At the OFR2 level, MnRuNiGa (F-43m) shows a calculated energy gap of 0.00 eV. At the WC level, a (100)-oriented slab of Pd8SbTe2 (ca. 7 Å thick, in the ordered crystal's own setting, outermost Te sites occupied by S) shows a calculated energy gap of 0.00 eV.